ordered Hf0.5Zr0.5O2(1 0 0) surface [Cmmm], 10.3 Å film | LDA | calculated band gap: 2.46 eV